First-principles data

Al$_{3}$Ag$_{7}$Y$_{2}$ in No. 10 by DFT-r2SCAN -> real part of the dielectric constant at a wavelength of 633 nm -6.5, imaginary permittivity ε″ at 633 nm 9.8